DFT results

According to ωB97X-D3(BJ), gaseous Mo(HCOO)(OH)I2 has a dipole moment of 3.59 D.
At the optB88-vdW//rev-vdW-DF2 level, the reaction IrCl(CO)* → Ir(CO)* + Cl* on Ir(111) (remark: the same calculation in rev-vdW-DF2 missed its lab check) shows an activation barrier from the adsorbed reactant of 0.68 eV.
According to PBEsol (partly with r2SCAN force constants) + T-matrix and Boltzmann transport, a Hf dopant on a Ga site (Hf_Ga) in GaP (+1 charge state, 1 × 10²⁰ defects per cm³, excluding phonon scattering by free carriers) (remark: the same calculation in r2SCAN missed its lab check on dopants that give free carriers; the defect's scattering is probably a little low; from a small supercell, whose images affect the defect strongly) has a lattice thermal conductivity at 300 K (free paths limited by boundaries to 20 nm) of 5.66 W/(m K), a lattice thermal conductivity at 300 K (free paths limited by boundaries to 100 nm) of 10.6 W/(m K) and a lattice thermal conductivity at 300 K (free paths limited by boundaries to 1000 nm) of 17.1 W/(m K).
At the PBE0-D3(BJ)/SMD//B3LYP-D4 with 12 explicit outer waters level, the reaction [MoO2(C2HO4)2(H2O)2](aq) ⇌ [MoO2(C2H2O4)(C2O4)(OH)]⁻(aq) + H2O + H⁺(aq) (ligand, in any protonation state: oxalate) (remark: the same calculation in ωB97M-V/SMD missed its lab check; the method's mean absolute error on like measurements is 2.2 log units; a species often fell apart among outer waters) shows a pKa at 25 °C of -8.4.
At the optB88-vdW//rev-vdW-DF2 level, the reaction MoCl4* → MoCl3* + Cl* on Mo/N-terminated β-Mo2N(001) (remark: this method puts whole depositions too far uphill) shows a reaction energy (each species adsorbed separately) of 0.29 eV.
At the HSE06 level, a P dopant on a Si site (P_Si) in sinoite (Si2N2O) (charge 0, spin 1/2, about C1 symmetry, nucleus: Si with 1 O at 1.63 Å and 3 N at 1.71 to 1.72 Å, 2.98 Å from the atom with the most spin) (remark: this charge is never the stable one; the isotropic part lacks core polarization) shows an isotropic ²⁹Si hyperfine coupling a of 6.04 MHz and an axial ²⁹Si hyperfine coupling b (A∥ = a + 2b) of -1.55 MHz.
According to LAK on r2SCAN geometries, an O atom (bonded to 4 In and 1 Zn; 3.89 Å from the defect) at interstitial H (charge -1; as H on metal; nearest metals Zn at 1.6 Å, In at 2.0 Å, Zn at 2.8 Å, Zn at 3.5 Å and Zn at 3.6 Å) in amorphous oxide with a metal composition of In:Ga:Zn = 2:1:2 (remark: such values missed their lab check; a learned potential made the glass; usually not the lowest form at this charge; the sign means little, as η is near 1) has a quadrupole coupling C_Q of ¹⁷O of -1.28 MHz.
According to PBEsol on r2SCAN+rVV10 geometries, rutile-phase TiO2 containing 1 Al in place of Ti and 1 F in place of O per 8 formula units (lowest-energy arrangement considered, (101) film with in-plane lattice parameters fixed to those of SnO2, SG P1, axes as in ideal rutile) (remark: this method missed its lab check; for one orientation of the dopants) has an optical permittivity along a of 5.76, an optical permittivity along b of 5.73 and an optical permittivity along c of 7.10.